Calculated properties

| Formula | Case | Theory | Remark | Initial-state O 1s core-level binding energy shift relative to the O average in the defect-free film [eV] | Initial-state O 1s core-level binding energy shift relative to the same atom in the defect-free structure [eV] |
|---|---|---|---|---|---|
| a-InGaZnO (In:Ga:Zn = 1:2:1) | O atom (bonded to 1 In, 1 Ga and 1 Zn; to 1 In, 1 Ga and 2 Zn without the defect; 3.39 Å from the defect) at interstitial H (charge +1; as a hydroxyl; nearest metals Zn at 2.4 Å, In at 2.6 Å, In at 2.6 Å, Ga at 2.9 Å and Ga at 3.0 Å) | r²SCAN | not checked against measurements; a learned potential made the glass; without the cell's charged background, about 0.2 eV higher per unit of positive charge; with the core hole its sign may differ | -0.39 | -0.40 |
| a-InGaZnO (In:Ga:Zn = 1:3:6) | O atom (bonded to 1 In, 1 Ga and 2 Zn; 3.09 Å from the defect) at an O vacancy (charge 0; the missing O was bonded to 1 Ga and 2 Zn; nearest metals Zn at 1.6 Å, Ga at 1.6 Å, Zn at 2.2 Å, Zn at 2.6 Å and Ga at 3.3 Å) | r²SCAN | not checked against measurements; a learned potential made the glass; with the core hole its sign may differ | 0.40 | -0.16 |
| glassy InGaZnO4 | O atom (bonded to 2 In, 1 Ga and 1 Zn; 2.67 Å from the defect) at interstitial H (charge -1; as H on metal; nearest metals Zn at 1.7 Å, Zn at 1.8 Å, In at 2.2 Å, Zn at 2.5 Å and In at 3.2 Å) | r²SCAN | not checked against measurements; a learned potential made the glass; usually not the lowest form at this charge; without the cell's charged background, about 0.2 eV higher per unit of positive charge; with the core hole its sign may differ | 0.41 | -0.10 |
| amorphous In-Ga-Zn oxide (In:Ga:Zn = 3:1:2) | O atom (bonded to 1 In, 1 Ga and 2 Zn; 3.74 Å from the defect) at interstitial H (charge +1; as a hydroxyl; nearest metals Ga at 2.7 Å, In at 2.8 Å, In at 2.8 Å, In at 2.8 Å and Zn at 2.9 Å) | r²SCAN | not checked against measurements; a learned potential made the glass; includes a lasting rearrangement of the glass; without the cell's charged background, about 0.2 eV higher per unit of positive charge; with the core hole its sign may differ | -0.27 | -0.11 |
| amorphous In-Ga-Zn oxide (In:Ga:Zn = 2:1:1) | O atom (bonded to 2 In and 1 Zn; 3.39 Å from the defect) (the higher in shift of 2 such) at an O vacancy (charge +2; the missing O was bonded to 4 In; nearest metals In at 2.1 Å, In at 2.2 Å, In at 2.6 Å, In at 2.9 Å and In at 3.5 Å) | r²SCAN | not checked against measurements; a learned potential made the glass; without the cell's charged background, about 0.2 eV higher per unit of positive charge; with the core hole its sign may differ | -0.10 | -0.13 |
| a-InGaZnO (In:Ga:Zn = 1:3:2) | O atom (bonded to 1 In, 1 Ga and 1 Zn; 2.92 Å from the defect) at an O vacancy holding two H (charge +2; as one H on metal and a hydroxyl; the missing O was bonded to 2 In, 1 Ga and 1 Zn; nearest metals Ga at 1.7 Å, In at 2.2 Å, Zn at 2.6 Å, In at 2.7 Å and Ga at 3.7 Å) | r²SCAN | not checked against measurements; a learned potential made the glass; without the cell's charged background, about 0.2 eV higher per unit of positive charge; with the core hole its sign may differ | -0.10 | 0.00 |
| amorphous Ga2O3 | O atom (of a hydroxyl; neighbours Ga at 1.88 Å (which has 5 O), Ga at 2.08 Å (6 O); H at 0.968 Å; 0.97 Å from the defect) at interstitial H (charge -1; as a hydroxyl; nearest metals Ga at 2.4 Å, Ga at 2.4 Å, Ga at 2.8 Å, Ga at 3.2 Å and Ga at 3.4 Å) | r²SCAN | not checked against measurements; a learned potential made the glass; metals trap two of the electrons, and in HSE06 such forms are almost never as stable as charge +1; includes a lasting rearrangement of the glass; without the cell's charged background, about 0.2 eV higher per unit of positive charge; with the core hole its sign may differ | 0.29 | 0.23 |
| amorphous In-Ga-Zn oxide (In:Ga:Zn = 5:1:6) | O atom (bonded to 1 In and 3 Zn; 2.57 Å from the defect) at an O vacancy (charge 0; the missing O was bonded to 2 In and 2 Zn; nearest metals In at 1.4 Å, Zn at 2.2 Å, Zn at 2.6 Å, Zn at 2.6 Å and In at 2.7 Å) | r²SCAN | not checked against measurements; a learned potential made the glass; with the core hole its sign may differ | 0.01 | -0.12 |